Compound	Case	Functional	Remark	Result
B solute at the Σ11 (332)/[1-10] symmetrical tilt grain boundary of bcc Mo	1 solute atom per 0.93 nm²	RPBE	only its sign in r2SCAN was checked against measurements	ΔW_sep per solute atom (Rice-Wang), as-cleaved solute site, negative for embrittlement 0.36 eV
hcp-Ru STGB (20-21)[1-210] with C solute	1 solute atom per 0.72 nm²	r²SCAN	only its sign was checked against measurements; the host has moments that may be an artifact	ΔW_sep per solute atom (Rice-Wang), as-cleaved solute site, negative for embrittlement -0.03 eV; segregation-induced change in ideal work of fracture per unit area, solute staying at its as-cleaved site -0.01 J m-2
Si at the Σ11 (113)[1-10] symmetric tilt grain boundary of fcc Cu	1 solute atom per 0.85 nm²	GGA-PBEsol	only its sign in r2SCAN was checked against measurements	change in ideal work of separation per segregant atom, Rice-Wang thermodynamic model, segregant at its most favourable site on either fracture surface (negative if embrittling) -0.32 eV
Ta at the Σ11 (113)[1-10] symmetric tilt grain boundary of fcc Rh	1 solute atom per 0.84 nm²	RPBE	only its sign in r2SCAN was checked against measurements	ΔW_sep per solute atom (Rice-Wang), as-cleaved solute site, negative for embrittlement 0.06 eV